When CF3⁻ formation from gaseous CF3NO by electron-induced dipolar dissociation with loss of NO⁺ (parent molecule: trifluoronitrosomethane) is calculated with PBE0-D3(BJ)//ωB97X-D3(BJ) (remark: not checked against measurements), the 0 K thermochemical limit for the reaction is 9.64 eV.

When dissociative electron capture by AlH(OH)2 in the gas phase giving AlH(OH) + OH⁻ is calculated with ωB97M-V//ωB97X-D3(BJ) (remark: not checked against measurements), the 0 K thermochemical limit for the reaction is 3.88 eV.

When the Cu⁺ + PF3⁻ ion-pair channel in electron collisions with gas-phase Cu(PF3) is calculated with r2SCAN-D4//ωB97X-D3(BJ) (remark: not checked against measurements), the 0 K thermochemical limit for the reaction is 9.13 eV.

When the gas-phase dissociative ionization e⁻ + TeMeBr → TeBr + CH3⁺ + 2 e⁻ is calculated with r2SCAN-D4//ωB97X-D3(BJ) (remark: not checked against measurements), the 0 K thermochemical limit for the reaction is 12.15 eV.